Calculated properties

gaseous AlMe2(NC4H8), name: dimethyl(pyrrolidino)aluminium by ωB97M-V//ωB97X-D3(BJ) => N 2p share of the orbital emptied by vertical ionization 71 %, H 1s share of the orbital emptied by vertical ionization 13 %, C 2p share of the orbital emptied by vertical ionization 7 %, Al 3p share of the orbital emptied by vertical ionization 6 %, root-mean-square radius of the orbital emptied by vertical ionization 1.5 Å
gaseous WCl5(NHtBu), name: (tert-butylamido)pentachlorotungsten by ωB97M-V//ωB97X-D3(BJ) => N 2p share of the orbital emptied by vertical ionization 46 %, Cl 3p share of the orbital emptied by vertical ionization 33 %, C 2p share of the orbital emptied by vertical ionization 9 %, W 5d share of the orbital emptied by vertical ionization 9 %, root-mean-square radius of the orbital emptied by vertical ionization 2.1 Å